crystal & space group & case & theory & near-Fermi-level density of states (DOS, window half-width ≈ 0.2 eV) [states/eV per atom] \\
\hline
Ba2As & Fm-3m & (110) surface, 16.4 Å film & DFT (r2SCAN) & 0.744 \\